Calculated properties

| formula | case | functional | remark | adsorption energy, with more negative values meaning stronger binding [eV] | change in adsorbate binding energy from the clean surface (positive = weakened, negative = strengthened) [eV] |
|---|---|---|---|---|---|
| Si3H8 adsorbed on Ru/Si-terminated CsCl-type RuSi(110) precovered with 2.1 tmm per nm² | 0.97 nm² cell, tmm: trimethylenemethane | rev-vdW-DF2 | this method missed its lab check on clean surfaces; an adsorbate has partly split; it may split as it lands | -3.60 | 0.26 |